Calculated properties

Formula	Symmetry	Case	Theory	Remark	Result
tetragonal LaFeAl$_2$O$_6$	I-42m	-	CHGNet 0.3.0 (machine-learned potential)	not the ground state; without LO-TO splitting	highest-frequency Γ mode without LO–TO splitting 728 1/cm
SrCaTi2O6	P4mm	+3.6% biaxial strain in the (001) plane, other dimensions held	r2SCAN meta-GGA	-	m$_e$* 0.69 m0
tetragonal ordered Hg$_{0.75}$Zn$_{0.25}$Te	P-4m2	+2.4% biaxial strain in the (001) plane, other dimensions held	DFT-LDA	-	average nearest-neighbour interatomic distance 2.773 angstrom; smallest first-neighbour distance of zinc 2.685 angstrom; distance from zinc to the furthest atom in its first coordination sphere 2.685 angstrom
tetragonal YInF$_6$	P4/mmm	+1.5% biaxial strain in the (110) plane	DFT (PBEsol)	-	computed lowest direct band-gap energy E$_{dir}$ 4.695 eV